DFT results

Within r²SCAN, an O atom (bonded to 1 In, 1 Ga and 1 Zn at 1.84 to 2.13 Å) (the lower in coupling of 2 such) in amorphous InGaZnO4 (defect-free, quenched sample 5) (remark: such values missed their lab check; a learned potential made the glass) is found to have a ¹⁷O QCC (C_Q) of 3.64 MHz and an EFG asymmetry parameter η of 0.68.